Computed values

1. CH₃N(CH₃)CHCHN(CH₃)CH₃ adsorbed on Ni-terminated δ-Ni₂Si(100) (axes b < a < c): optB88-vdW//rev-vdW-DF2 (remark: the same calculation in rev-vdW-DF2 missed its lab check on binding energies) Gibbs adsorption energy within the harmonic approximation at 200 °C and 10 Pa -0.96 eV, Gibbs adsorption energy within the harmonic approximation at 300 °C and 10 Pa -0.66 eV, Gibbs adsorption energy within the harmonic approximation at 400 °C and 10 Pa -0.37 eV
2. 4H-SiC(0001) with each outermost Si atom capped by a single OH, reaction O-H* + MoOCl4 → O-MoCl4(OH)*, 0.98 nm² cell: HSE06-D3(BJ)//r2SCAN+rVV10 (remark: not checked against measurements; on the hexagonally stacked one of this polytype's two terraces) energy of the adsorbed products relative to the separated reactants 0.70 eV
3. *H₂O + *Cl → *HCl + *OH on Cu(111): harmonic transition-state theory on optB88-vdW//rev-vdW-DF2 (remark: the same calculation in rev-vdW-DF2 missed its lab check on barriers) log10 of the forward rate constant in s⁻¹ at 200 °C, per site at unit coverages 2.0, log10 of the forward rate constant in s⁻¹ at 300 °C, per site at unit coverages 3.8, log10 of the forward rate constant in s⁻¹ at 400 °C, per site at unit coverages 5.1, common logarithm of the rate constant of the back reaction in s⁻¹ per site, at 300 °C and unit coverages 12.4
4. bare Mo(110) slab, Cl atom (bonded to 3 Mo of the surface; one of 2 alike) of reacted SiH2Cl2 (split into SiH2 (on Mo) and 2 × Cl (on Mo)), coverage 0.89 per nm²: RPBE ΔSCF on r2SCAN+rVV10 geometries (remark: not checked against measurements; other products may be lower) chemical shift of the chlorine 2p3/2 binding energy relative to chlorine bonded to silicon in SiH₂Cl₂ vapour, corrected by adding the work function of the adsorbate-free surface -2.56 eV
5. Au (Fm-3m), Ge on Au's site at the intrinsic stacking fault on (111): r2SCAN (VASP) relaxation volume at a bulk-like site far from the fault plane 0.8 Å³
6. an isolated pair of neutral N and Os atoms, lowest electronic state found: scalar-relativistic r2SCAN energy separation of the two lowest-lying electronic configurations found at an internuclear distance of 1.1 Å 0.60 eV, energy separation of the two lowest-lying electronic configurations found at an internuclear distance of 1.2 Å 0.13 eV, energy separation of the two lowest-lying electronic configurations found at an internuclear distance of 1.3 Å 0.19 eV, energy separation of the two lowest-lying electronic configurations found at an internuclear distance of 1.4 Å 0.41 eV, energy separation of the two lowest-lying electronic configurations found at an internuclear distance of 1.5 Å 0.56 eV
7. InGaZnO₄ (amorphous, low density, 5.53 g/cm³), Zn atom (bonded to 4 O at 1.89 to 2.10 Å), defect-free, quenched sample 7: r2SCAN with semicore states (remark: such values missed their lab check; a learned potential made the glass) ⁶⁷Zn quadrupolar coupling constant C_Q -20.1 MHz
8. otherwise H-covered Si(001)-2×1, reaction NH3(g) → NH2* + H* (dissociative adsorption) at the two atoms of one dimer (bare Si and bare Si), 2.36 nm² cell: HSE06-D3(BJ)//r2SCAN+rVV10 (remark: r2SCAN+rVV10 missed its lab check on barriers) E_a (relative to the adsorbed state) 0.90 eV, ΔE_TS with reactants at infinite separation as reference -0.53 eV, activation energy for the back reaction 1.83 eV
9. α-quartz SiO2 (P3221), As on Si's site next to B on Si's site, charge 0: r²SCAN Bader charge of one O atom 0.7 Å from the defect center -1.17 e, Bader charge of one O atom 2.0 Å from the defect center -1.61 e, q_Bader(O) for one atom 2.4 Å from the defect center (lower of 2 distinct values at this distance) -1.60 e, partial charge q from Bader analysis of one O atom 2.4 Å away from the defect center, the higher in signed value of 2 types there -1.35 e, Bader charge of one O atom 2.5 Å from the defect center -1.60 e, Bader charge of one O atom 2.7 Å from the defect center -1.35 e
10. MeCpH adsorbed on Ir(211), MeCpH: 1-methylcyclopentadiene: rev-vdW-DF2 (remark: this method missed its lab check on binding energies) Gibbs adsorption energy within the harmonic approximation at 200 °C and 10 Pa -1.93 eV, Gibbs adsorption energy within the harmonic approximation at 300 °C and 10 Pa -1.63 eV, Gibbs adsorption energy within the harmonic approximation at 400 °C and 10 Pa -1.34 eV
11. non-crystalline In–Ga–Zn oxide with [In]:[Ga]:[Zn] = 1:2:1, O atom (neighbours Ga at 1.91 Å (which has 5 O), Ga at 1.94 Å (4 O), Zn at 2.04 Å (4 O), In at 2.14 Å (6 O)), defect-free, quenched sample 4, 1 eV broadening, energy scale calibrated to ZnO's measured peak: r2SCAN with half a core hole (remark: such values missed their lab check; a learned potential made the glass) oxygen K-edge XAS onset (0.25 Mb cross-section threshold) 533.06 eV, normalized first moment of the O K-edge XAS spectrum over 528–548 eV 539.19 eV, O K-edge XANES peak energy (peak 1 of 3) 535.3 eV, O K-edge XAS peak position (peak 2 of 3) 542.6 eV, O K-edge absorption peak energy (3rd of 3 peaks) 546.0 eV
12. gaseous TiF4(NHMe2), name: (dimethylamine)tetrafluorotitanium: ωB97X-D3(BJ) charge on the Ti atom from Hirshfeld population analysis (HPA) 0.69 e, Hirshfeld atomic charge of each F -0.24 e, Hirshfeld charge on the dimethylamine ligand 0.27 e
13. the gas-phase dissociation CoF(CO) → CoF + CO: r2SCAN-D4//ωB97X-D3(BJ) (remark: not checked against measurements; a ground state's spin is unsure) bond dissociation energy D_0 2.48 eV
14. gas-phase dissociation GaCl(OMe) → Ga(OMe) + Cl: PBE0-D3(BJ)//ωB97X-D3(BJ) (remark: not checked against measurements) bond dissociation energy D_0 2.22 eV
15. amorphous SiO₂ with an amorphous Hf₀.₅Zr₀.₅O₂ overlayer, Si atom (bonded to 4 O at 1.57 to 1.62 Å; 5.8 Å into the amorphous SiO2 from the interface) in a stack: PBEsol ΔSCF on HSE06 geometries (remark: atoms' shifts narrowly missed their lab check; one small model of the interface; the frozen core made Si's shifts 12% too large in test molecules) ΔBE(Si 2p) vs. the amorphous SiO₂ interior mean -0.18 eV, initial-state Si 2p core-level shift with respect to the average line position inside the a-SiO₂ -0.19 eV, Si 2p binding-energy shift due to final-state effects (reference: average line inside the amorphous SiO₂ film) 0.01 eV
16. Mn substituting for Al at the Σ3 (112)[11̄0] symmetric tilt grain boundary in NiAl with the CsCl structure, most stable site, one solute atom per 0.80 nm²: r²SCAN d_min(Mn-Ni) at the Mn solute 2.49 Å, d_min(Mn-Al) at the Mn solute 2.54 Å, Bader charge on the Mn solute atom 0.43 e, Hirshfeld spin moment of the Mn solute 3.65 μB, V_Vor(Mn solute) 12.4 Å³
17. reaction O2* → 2 O* on Sc/Si-terminated ScSi(010) (axes c < a < b): harmonic transition-state theory on r2SCAN+rVV10//rev-vdW-DF2 (remark: the same calculation in rev-vdW-DF2 missed its lab check on barriers; the program warned about an electronic state; it probably has a faster way to split) log₁₀ of the forward rate constant k_f (s⁻¹) at 200 °C 9.5, log₁₀ of the forward rate constant k_f (s⁻¹) at 300 °C 10.1, log₁₀ of the forward rate constant k_f (s⁻¹) at 400 °C 10.5, common logarithm of the rate constant of the back reaction in s⁻¹ per site, at 300 °C and unit coverages -25.4, log10 of the reaction probability per incident gas molecule at 300 °C 0.0
18. amorphous In-Ga oxide (In:Ga = 3:1), O atom (bonded to 2 In and 1 Ga; 2.23 Å from the defect) at interstitial H (charge +1; as a hydroxyl; nearest metals In at 2.5 Å, In at 2.7 Å, In at 2.7 Å, In at 2.9 Å and In at 3.2 Å): r²SCAN (remark: not checked against measurements; a learned potential made the glass; without the cell's charged background, about 0.2 eV higher per unit of positive charge; with the core hole its sign may differ) O 1s BE shift (initial state only) vs. mean O BE of the defect-free film -0.03 eV, initial-state O 1s core-level binding energy shift relative to the same atom in the defect-free structure 0.15 eV
19. the gas-phase dissociative ionization e⁻ + GaMe2Cl → GaMeCl⁺ + CH3 + 2 e⁻: CCSD(T)//ωB97X-D3(BJ) (remark: not checked against measurements) 0 K thermochemical threshold energy 10.23 eV
20. wurtzite gallium mononitride (P6₃mc, no. 186), N–B complex (Nᵢ–B_Ga), charge 0, spin 1/2, about Cs symmetry, nucleus: Ga with 4 N at 1.91 to 2.01 Å, 2.41 Å from the atom with the most spin, mean of 2 alike: HSE06 ⁶⁹Ga nuclear quadrupole coupling eQV_zz/h 34.5 MHz, EFG asymmetry parameter η 0.34, spin-up minus spin-down electron count in the atom's Voronoi cell 0.017 electrons, l = 0 projected spin population in the atom's PAW sphere 0.003 electrons, p-projected spin magnetization within the atom's PAW sphere 0.005 electrons, atomic d spin population ρ_d (PAW sphere) 0.009 electrons
21. rutile titanium(IV) oxide (P4₂/mnm, no. 136), F incorporated on the O sublattice (FO), charge +1, atom: Ti with 5 O at 1.84 to 1.94 Å and 1 F at 2.11 Å, 2.1 Å from the defect: r²SCAN Ti Bader charge q (ground state) 2.33 e, change in Ti Bader charge relative to the perfect crystal -0.01 e
22. Pd₅TlP (P4/mmm, no. 123), r2SCAN structure: r2SCAN + spin-orbit coupling + Boltzmann transport with a constant relaxation time (remark: the same calculation in r2SCAN missed its lab check on Hall coefficients for a constant mean free path; the mean Hall coefficient's sign depends on the scattering that is assumed) ordinary low-field Hall coefficient R_H for B ∥ a at 295 K (negative for electrons) 1.35 ×10⁻¹⁰ m³/C, R_H (ordinary, B → 0, B ∥ c, T = 295 K, negative if electron-like) 3.19 ×10⁻¹⁰ m³/C, ordinary Hall coefficient R_0 in the weak-field limit at 295 K, averaged over directions (negative for electron-like carriers) 1.96 ×10⁻¹⁰ m³/C
23. O-site N in amorphous In-Zn mixed oxide ([In]:[Zn] = 2:1), at an O site originally bonded to Zn at 2.07 Å, Zn at 2.10 Å, In at 2.17 Å, In at 2.32 Å, Fermi level at the conduction band minimum, against ½N2 and ½O2: DD-PBE0 (remark: a learned potential made the glass; not checked against measurements, and a related check on crystals missed; one site in one model) E^f (q = +1) 5.40 eV, E^f (q = -1) 4.07 eV
24. gas-phase reaction AsCl3 → AsCl2 + Cl: r2SCAN-D4//PBE0-D3(BJ) enthalpy of bond dissociation at 298 K 309.4 kJ/mol
25. interstitial Ga atom in organosilicate glass (SiCOH) with one methyl per three Si atoms, mean over cells' lowest sites: r2SCAN+rVV10 on r2SCAN geometries (remark: not checked against measurements; the glass is a bond-switching model; inside a band) E(2+/+) - E_VBM -0.10 eV
26. polar dissociation of an isolated SiHF₂Br molecule to SiHF₂⁺ and Br⁻ by electron impact: B2GP-PLYP-D3(BJ)//ωB97X-D3(BJ) (remark: not checked against measurements) 0 K thermochemical threshold energy 9.28 eV
27. the second transition state in the aqueous cleavage of the Si-C bond of Si(OSiH3)2(OH)-CH3 (a cluster model of a low-k organosilicate) by HF2⁻, 3 further explicit waters, etchant at 1 mol/L, associative path; at this point: Si-C breaks and H transfer: B3LYP-D4/C-PCM Si–C distance to the leaving group 2.071 Å, unsigned wavenumber of the imaginary mode 1018 cm-1
28. H₃O⁺-assisted Si–O scission of Si(NH₂)₂(OH)-OSiH₃ (SiON cluster model) by HF in water, 3 further explicit waters, etchant at 1 mol/L, its parts already together, associative path: LC-ωPBE-D3(BJ)/SMD//B3LYP-D4 (remark: this method missed its lab check; the change with temperature is unreliable; probably overstates the barrier, as another protonated group would leave first) log10 of the per-bond transition state theory rate in s⁻¹ at 80 °C with 1 M preformed etchant complex 6.7
29. *AlH(CH₃)I → *AlH(CH₃) + *I on Al₃Ta(110) (Al-terminated): r2SCAN+rVV10//rev-vdW-DF2 (remark: the same calculation in rev-vdW-DF2 missed its lab check) forward activation barrier from the adsorbed reactant 0.39 eV, energy of the activated complex relative to the reactant in the gas phase -1.94 eV
30. (2×1)-reconstructed Si₀.₅Ge₀.₅(100) surface with each dimer atom capped by a single H, band of the bend of GeH bonded to two Ge and Si (2 modes per cell) at the reacting site after the step Si-H* + Hf(NMe2)4 → Si-Hf(NMe2)3* + HNMe2, 1.2 nm² cell: rev-vdW-DF2 (remark: not checked against measurements; one random arrangement of the alloy; the product may have lower forms) IR intensity per cell with the field normal to the surface 0.2 km/mol
31. W(110) (clean surface), reaction [C7H18NSi]* + Hf(NMe2)4 → NMe2* + [C7H18NSi]Hf(NMe2)3* (Hf(NMe2)4 = tetrakis(dimethylamido)hafnium) at a full inhibitor layer of (diethylamino)trimethylsilane (bound by SiMe3(NEt2) → SiC7H18N* + ½ H2; 2.0 per nm²), 1.48 nm² cell: r2SCAN+rVV10 (remark: not checked against measurements; an unconfirmed saddle) ΔE‡ relative to the separated reactants 1.58 eV, activation energy E_a referenced to the adsorbed state 2.42 eV
32. SiH(NMe2)3 adsorbed on bare Ni(111), coverage 1.20 per nm², intact: r2SCAN+rVV10 (remark: this method missed its lab check; at best metastable, as a reacted form is lower in r2SCAN+rVV10) adsorption energy (negative if bound) -1.43 eV